[r²SCAN] CoAl (space group Pm-3m), in biaxial tension in (110), equal strains in the plane, free along its normal (remark: run without spin, though a magnetic state lies lower at the highest stress): average in-plane true stress at 12% biaxial strain = 26.7 GPa, average in-plane true stress at 13.1% biaxial strain = 27.0 GPa, average in-plane true stress at 14% biaxial strain = 26.8 GPa, average in-plane true stress at 15% biaxial strain = 26.3 GPa, average in-plane true stress at 16% biaxial strain = 25.6 GPa
[GGA-PBEsol] cubic Al3Sc (space group Pm-3m, No. 221), L1_2 structure, equibiaxial tension in the (100) plane with equal in-plane strains, free along the normal (remark: past the first instability in r2SCAN): average in-plane true stress at 12% biaxial strain = 7.62 GPa
[r²SCAN] cubic SiC (space group F-43m, No. 216), biaxial tension, εxx = εyy, σzz = 0, z ⊥ (111): average in-plane true stress at 0.8% biaxial strain = 4.79 GPa, average in-plane true stress at 2% biaxial strain = 11.3 GPa, average in-plane true stress at 4% biaxial strain = 20.8 GPa, average in-plane true stress at 6% biaxial strain = 28.4 GPa, average in-plane true stress at 8% biaxial strain = 34.5 GPa, average in-plane true stress at 10% biaxial strain = 39.2 GPa